DFT results

[r²SCAN] La2Ni3Al5 (space group Cmc21): electrons per atom (filled shells, La 5d) = 2.6, band centre from the Fermi level (filled shells, La 5d) = -2.52 eV, electrons per atom (filled shells, La 4f) = 0.2, band centre from the Fermi level (filled shells, La 4f) = -1.58 eV, electrons per atom (filled shells, Ni 3d) = 8.9, band centre from the Fermi level (filled shells, Ni 3d) = -1.96 eV
[r2SCAN+U] InWO4 (space group Cmmm): electron mass (along a) = 0.99 m_e, electron mass (along c) = 1.4 m_e, electron mass (along b) = 3.1 m_e
[r²SCAN] Sr6MgAl2 (space group Immm): nearest neighbours (Al–Al) = 2.62 Å, nearest neighbours (Sr–Al) = 3.40 Å, nearest neighbours (Sr–Mg) = 3.69 Å
[r2SCAN+rVV10] Tl2AsHS4 (space group P1): electron density of states mass = 1.8 m_e, effective density of conduction states at 300 K = 5.9e+19 per cm³, distance to the next conduction band = 0.47 eV, hole mass = 0.81 m_e, hole density of states mass = 1.3 m_e, effective density of valence states at 300 K = 3.7e+19 per cm³
[r2SCAN shifted to the HSE06 gap] CsRb2TiF7 (space group P4/mbm): refractive index at long wavelengths = 1.51, electronic permittivity = 2.29, refractive index at 589 nm = 1.53, birefringence at long wavelengths = 0.009, birefringence at 589 nm = 0.010, Abbe number = 64
[r²SCAN] Hf2TiNi4Si4 (space group Immm): states at Fermi level with spin-orbit coupling = 0.21 per eV per atom, cohesive energy with spin-orbit coupling = 5.70 eV/atom
[HSE06] NaLuPdO3 (space group C2/m): calculated least direct gap = 2.59 eV, calculated band gap with spin-orbit coupling = 2.29 eV
[r²SCAN] Ca3Ni6Sb4As2 (space group Immm): nearest neighbours (Ni–As) = 2.25 Å, nearest neighbours (Ni–Sb) = 2.48 Å, nearest neighbours (Ca–Ni) = 3.16 Å
[HSE06] Ca2LaRhO6 (space group P21/c): calculated band gap = 1.20 eV
[r2SCAN shifted to the HSE06 gap] Na2SnSiO4(CO3) (space group P21/m): refractive index at 589 nm (along b) = 1.56, refractive index at 589 nm (nearly perpendicular to the bc plane) = 1.59, refractive index at 589 nm (at 3° from c) = 1.63
[r2SCAN shifted to the HSE06 gap + spin-orbit coupling] Ba3Al2Bi4 (space group C2/c): calculated onset above band gap = 0.05 eV, onset of direct absorption at 10 per μm = 1.19 eV, direct absorption at 589 nm = 34 per μm, efficiency of an ideal solar cell 0.5 μm thick by direct absorption = 6.9 %
[r2SCAN+rVV10] ZnInSb2 (space group I-42d): permittivity at 633 nm (ε1) = 3.7, permittivity at 633 nm (ε2) = 2.4
[r2SCAN shifted to the HSE06 gap] Rb2Y2SnO6 (space group C2/m): refractive index at long wavelengths = 1.77, electronic permittivity = 3.14, refractive index at 589 nm = 1.80, birefringence at long wavelengths = 0.087, birefringence at 589 nm = 0.095, Abbe number = 39
[r2SCAN+U+rVV10] KMnVBr6 (space group C2/c): volume = 30.9 Å³ per atom
[r²SCAN] La8ZnGa2 (space group C2/m): reflectance (450 nm) = 66 %, reflectance (550 nm) = 65 %, reflectance (633 nm) = 66 %, reflectance (650 nm) = 66 %
[r²SCAN] Au6AlSn (space group C2/m): formation energy = -0.11 eV per atom